Crystal & Space group & Functional & Result \\
\hline
tetragonal CsScS₂ & I4̄2d & DFT-HSE06 & calculated bandgap 3.97 eV \\
cubic K₃TaTe₄ & I4̄3m & r²SCAN+rVV10 & E_form -0.92 eV atom⁻¹ \\
orthorhombic TiTcSi & Pnma & DFT-r2SCAN & V/N 14.4 Å^3/atom \\
ScVRu2 & Fm-3m & DFT-r2SCAN & shear modulus 96 GPa; Young's modulus E 249 GPa \\